Within DFT-r2SCAN, an In atom (bonded to 5 O at 2.05 to 2.19 Å) in amorphous-phase InGaZnO4 (undefected host, quenched structure no. 3) (remark: such values missed their lab check, which had only other elements; a learned potential made the glass; the sign means little, as η is near 1) is found to have a QCC C_Q for In-115 of 115 MHz and a quadrupole asymmetry parameter η of 0.93.